First-principles data

Formula  Symmetry  System  Theory  Net spin moment of the cell [μB]  Largest spin moment on one atom [μB]
Rb3FeO3  C2/m, No. 12  indium on the iron site (InFe), 1 in every 4 substituted  r2SCAN+rVV10  5  3.724